First-principles data

Task: estimate the PET-OMat-S (machine-learned potential) result for ZnPtRhTa [I-4m2].
Answer: single-crystal elastic constant C44 90.05 GPa, Poisson's ratio (Hill) 0.340, polycrystalline longitudinal sound velocity 4.629 km/s, transverse wave speed c_T in a polycrystalline solid 2.280 km/s and Debye temperature from elastic wave velocities 307.6 K